amorphous In-Ga oxide (In:Ga = 1:2), O atom (of a hydroxyl; neighbours Ga at 1.90 Å (which has 4 O), Ga at 2.15 Å (6 O), In at 2.59 Å (5 O); H at 0.986 Å; 0.99 Å from the defect) at interstitial H (charge +1; as a hydroxyl; nearest metals Ga at 2.3 Å, Ga at 2.7 Å, In at 2.7 Å, Ga at 2.8 Å and Ga at 2.9 Å) by LAK with a full core hole on r2SCAN geometries (remark: such values missed their lab check; a learned potential made the glass; includes a lasting rearrangement of the glass) → O K-edge absorption onset shift relative to the same atom without the defect 1.72 eV, E_centroid(with defect) − E_centroid(without defect) for the same atom's O K-edge absorption 1.17 eV
amorphous Ga-Zn oxide (Ga:Zn = 1:1), O atom (neighbours Ga at 1.85 Å (which has 4 O), Ga at 1.92 Å (4 O), Ga at 2.01 Å (5 O), Zn at 2.22 Å (4 O); 2.58 Å from the defect) at an O vacancy (charge +2; the missing O was bonded to 1 Ga and 3 Zn; nearest metals Ga at 2.1 Å, Zn at 2.2 Å, Zn at 2.2 Å, Zn at 2.2 Å and Ga at 3.0 Å) by r2SCAN with half a core hole (remark: such values missed their lab check; a learned potential made the glass; includes a lasting rearrangement of the glass) → O K-edge absorption onset shift relative to the same atom without the defect 0.15 eV, E_centroid(with defect) − E_centroid(without defect) for the same atom's O K-edge absorption -0.59 eV
amorphous InGaZnO4 cooled from the melt at 3 K/ps, O atom (neighbours Zn at 1.98 Å (which has 4 O), In at 2.08 Å (5 O), In at 2.13 Å (5 O), In at 2.54 Å (4 O); 3.09 Å from the defect) at an O vacancy (charge 0; the missing O was bonded to 3 In; nearest metals In at 1.9 Å, In at 2.0 Å, In at 2.1 Å, Zn at 2.9 Å and Ga at 3.4 Å) by r2SCAN with half a core hole (remark: such values missed their lab check; a learned potential made the glass) → O K-edge absorption onset shift relative to the same atom without the defect -0.84 eV, E_centroid(with defect) − E_centroid(without defect) for the same atom's O K-edge absorption -0.08 eV
amorphous oxide with a metal composition of In:Ga:Zn = 1:3:2, O atom (of a hydroxyl; neighbours Ga at 1.91 Å (which has 4 O), Ga at 1.94 Å (5 O); H at 0.997 Å; 1.0 Å from the defect) at interstitial H (charge +1; as a hydroxyl; nearest metals Ga at 2.4 Å, Ga at 2.5 Å, Ga at 2.5 Å, Zn at 2.6 Å and In at 3.1 Å) by r2SCAN with a full core hole (remark: such values missed their lab check; a learned potential made the glass) → O K-edge absorption onset shift relative to the same atom without the defect 1.79 eV, E_centroid(with defect) − E_centroid(without defect) for the same atom's O K-edge absorption 1.01 eV
amorphous oxide with a metal composition of In:Ga:Zn = 2:1:3, O atom (neighbours Ga at 1.89 Å (which has 4 O), Zn at 1.96 Å (4 O), Zn at 2.07 Å (4 O), In at 2.38 Å (3 O); 3.18 Å from the defect) at an O vacancy (charge 0; the missing O was bonded to 2 In and 2 Zn; nearest metals In at 1.6 Å, Zn at 1.8 Å, In at 2.3 Å, Zn at 2.5 Å and Zn at 3.4 Å) by r2SCAN with half a core hole (remark: such values missed their lab check; a learned potential made the glass) → O K-edge absorption onset shift relative to the same atom without the defect -0.31 eV, E_centroid(with defect) − E_centroid(without defect) for the same atom's O K-edge absorption -0.06 eV